First-principles data

SiO2-covered Si(110) capped with HfO2, Si dangling bond (backed by three Si, a centre of the Pb family) near the interface, 0.6 Å into the Si from interface 4, the lower (110) face of Si against SiO2, total charge 0, reaction: Si• + H2 → Si-H + H | LC-ωPBE (remark: one path at one site in one model; the same calculation in HSE06 missed its lab check) | reaction energy from isolated reactants to isolated products: 0.97 eV
Ge DB backed by three Ge atoms near the Ge(001)/GeO2 interface, 1.5 Å into the Ge from interface 2, total charge 0, reaction: Ge• + H2 → Ge-H + H | HSE06 (remark: one path at one site in one model; not checked against measurements) | reaction energy from isolated reactants to isolated products: 1.45 eV
three-coordinated Si defect (2 × Si, 1 × O neighbors) near the interface of Si(001) with Al2O3, 0.6 Å into the Si from interface 1, the upper (001) face of Si against Al2O3, total charge 0, reaction: Si• + HCl → Si-Cl + H | RPBE (remark: one path at one site in one model; not checked against measurements) | reaction energy from isolated reactants to isolated products: 1.68 eV
SiO2 on Si0.5Ge0.5(001) strained to Si, Si dangling bond (backed by two Si and one Ge, a model of the Pb1 centre) near the interface, 1.0 Å into the Si0.5Ge0.5 from interface 1, total charge 0, reaction: Si• + HF → Si-F + H | LC-ωPBE (remark: one path at one site in one model; not checked against measurements) | reaction energy from isolated reactants to isolated products: 0.47 eV
three-coordinated Si defect (2 × Si, 1 × O neighbors) near the interface of Si(001) with HfO2, 0.6 Å into the Si from interface 2, the lower (001) face of Si against HfO2, total charge 0, reaction: Si• + HCl → Si-Cl + H | HSE06 (remark: one path at one site in one model; not checked against measurements) | reaction energy from isolated reactants to isolated products: 0.50 eV
Si dangling-bond centre with three Si neighbours near the interface of SiO2 and Si0.75Ge0.25(001) strained to Si, 0.8 Å into the Si0.75Ge0.25 from interface 2, total charge 0, reaction: Si• + HCl → Si-Cl + H | r2SCAN+rVV10 (remark: one path at one site in one model; not checked against measurements) | reaction energy from isolated reactants to isolated products: 0.93 eV